r²SCAN and r²SCAN+rVV10 gives TbAgTe2 [P-421m] (remark: signs depend on the cell's orientation) an electronic part of the linear electro-optic coefficient r41 of 0.12 pm/V and an electronic part of the linear electro-optic coefficient r63 of 0.11 pm/V.